Crystal  System  Theory  Remark  out-of-plane IR intensity per cell [km/mol]
SiO2(101) (α-cristobalite, 4.9 single silanols/nm²)  band of the Si-O stretch of OH bonded to Si (mixed with the bend of OH bonded to Si; motion of the slab's own bonds; 5 modes per cell) at the reacting site before the step O-H* + Hf(NEtMe)4 → O-Hf(NEtMe)3* + HNEtMe, simulation cell of 1.6 nm²  GGA-PBEsol  not checked against measurements  300